HSE06 run on ilmenite-type MnGeO3 (R-3) finished: band gap by HSE06 = 3.56 eV
HSE06 run on Co3O5 (P-1) finished: band gap by HSE06 = 1.73 eV
HSE06 run on LiNi3Ga2O8 (R-3m) finished: band gap by HSE06 = 1.59 eV
HSE06 run on wolframite-type MnReO4 finished: band gap by HSE06 = 0.66 eV
HSE06 run on Cs3FeCl2F4 (P4/mmm) finished: band gap by HSE06 = 2.68 eV
HSE06 run on KV4O5 (P1) finished: band gap by HSE06 = 1.54 eV
HSE06 run on CsCoO2 (Fdd2) finished: band gap by HSE06 = 3.07 eV
HSE06 run on MnMo2O4 (R-3m) finished: band gap by HSE06 = 2.60 eV
HSE06 run on Mn2SbO6 (P42/mnm) finished: band gap by HSE06 = 0.75 eV
HSE06 run on NiPd2Cl6 (C2/m) finished: band gap by HSE06 = 2.37 eV
HSE06 run on MnOF (P4_12_12) finished: band gap by HSE06 = 2.12 eV
HSE06 run on Fe4O5(OH)3 (Pm) finished: band gap by HSE06 = 0.82 eV
HSE06 run on MgRu2O6 (P4_2/mnm) finished: band gap by HSE06 = 1.34 eV
HSE06 run on Ba2Ce2Th3O11 (R-3m) finished: band gap by HSE06 = 1.93 eV
HSE06 run on CdCoTc2O6 (R3) finished: band gap by HSE06 = 2.68 eV
HSE06 run on MnSe2 (Pnnm) finished: band gap by HSE06 = 0.57 eV
HSE06 run on Ca3In2As4 (Pnnm) finished: band gap by HSE06 = 0.86 eV
HSE06 run on spinel CoFe2O4 finished: band gap by HSE06 = 1.70 eV
HSE06 run on Cs2AgF6 (Cmc2_1) finished: band gap by HSE06 = 2.22 eV
HSE06 run on V2O2F (C2/m) finished: band gap by HSE06 = 0.89 eV
HSE06 run on ordered Rb0.5Na0.5Cu3S2 (P-1) finished: band gap by HSE06 = 1.48 eV
HSE06 run on Eu2IBrF2 (P4mm) finished: band gap by HSE06 = 3.23 eV
HSE06 run on AuGaTe2 (I-42d) finished: band gap by HSE06 = 0.28 eV
HSE06 run on CuMn2O4 (Imma) finished: band gap by HSE06 = 0.27 eV
HSE06 run on NiVCl6 (P312) finished: band gap by HSE06 = 2.25 eV
HSE06 run on Ag2CuMnO4 (C2/m) finished: band gap by HSE06 = 1.47 eV
HSE06 run on FeCl3 (Cm) finished: band gap by HSE06 = 1.67 eV
HSE06 run on SrVHO2 (P4/mmm) finished: band gap by HSE06 = 2.21 eV
HSE06 run on AgFeOBr2 (P21/c) finished: band gap by HSE06 = 0.86 eV
HSE06 run on BaYMn2O5 (P4/nmm) finished: band gap by HSE06 = 0.83 eV
HSE06 run on Na3Fe2N4 (Pnma) finished: band gap by HSE06 = 0.00 eV
HSE06 run on MnTcO3 (R-3) finished: band gap by HSE06 = 2.81 eV